Simulation summary

PBEsol on rescaled r2SCAN geometries gives a freestanding 3.07-nm-thick (100)-oriented thin film of NiSi (nickel monosilicide) [#62] (48-atomic-layer slab, both surfaces Si-terminated, unrelaxed spacing of 0.87 Å to the subsurface Ni layer, T = 300 K, transport along [001]) (remark: not checked against measurements) a ballistic conductance per unit width for a Fermi level shift of -0.2 eV of 14.5 G₀/nm, a ballistic conductance per unit width for a Fermi level shift of -0.1 eV of 15.7 G₀/nm, a ballistic conductance per unit width for a Fermi level shift of +0.1 eV of 16.2 G₀/nm and a ballistic conductance per unit width for a Fermi level shift of +0.2 eV of 16.9 G₀/nm.